## triclinic ordered Ga2Te2.5Se0.5 (No. 1)
HSE06 results
alloy formation enthalpy from the Cc parent compounds Ga2Se3 and Ga2Te3: 2.372 meV per atom